First-principles data

We ran DFT (r2SCAN) on a Ga atom (bonded to 4 O; 3.43 Å from the defect) at interstitial H (charge -1; as H on metal; nearest metals Ga at 1.5 Å, In at 3.0 Å, Ga at 3.2 Å, Ga at 3.4 Å and Ga at 3.5 Å) in amorphous InGaZnO4 of low density (4.75 g/cm³) (remark: not checked against measurements; a learned potential made the glass; usually not the lowest form at this charge; without the cell's charged background, about 0.2 eV higher per unit of positive charge; with the core hole its sign may differ) and found that its initial-state Ga 1s binding energy relative to the average for gallium in the defect-free film is -0.29 eV and its change in the atom's initial-state Ga 1s binding energy on introducing the defect is -0.11 eV.
When a Ga atom (bonded to 5 O; 3.90 Å from the defect) at an O vacancy (charge 0; the missing O was bonded to 3 Ga; nearest metals Ga at 1.3 Å, Ga at 1.7 Å, Ga at 2.4 Å, Ga at 3.3 Å and Ga at 3.7 Å) in amorphous-phase Ga2O3 is calculated with DFT (r2SCAN) (remark: not checked against measurements; a learned potential made the glass; with the core hole its sign may differ), the initial-state Ga 1s binding energy relative to the average for gallium in the defect-free film is -0.05 eV and the change in the atom's initial-state Ga 1s binding energy on introducing the defect is 0.20 eV.
We ran DFT (r2SCAN) on a Ga atom (neighbours O at 1.82, 1.89, 1.98 and 2.05 Å; H at 1.66 Å; nearest metal Ga at 2.98 Å; 1.66 Å from the defect) at an O vacancy holding one H (charge +1; as H on metal; the missing O was bonded to 3 In and 1 Ga; nearest metals Ga at 1.9 Å, In at 2.2 Å, In at 2.5 Å, In at 2.8 Å and In at 3.2 Å) in amorphous oxide of In and Ga in the atomic ratio 1:1 (remark: not checked against measurements; a learned potential made the glass; without the cell's charged background, about 0.2 eV higher per unit of positive charge; with the core hole its sign may differ) and found that its initial-state Ga 1s binding energy relative to the average for gallium in the defect-free film is 0.20 eV and its change in the atom's initial-state Ga 1s binding energy on introducing the defect is 0.40 eV.